compound & symmetry & method & electron mass (at 18° from b) [m_e] & electron mass (at 15° from the normal to the ab plane) [m_e] & electron mass (at 14° from a) [m_e] \\
\hline
C$_{10}$H$_{7}$BF$_{2}$N$_{2}$O$_{2}$ & P$\bar{1}$, triclinic & r2SCAN+rVV10 & 2.5 & 16 & 21 \\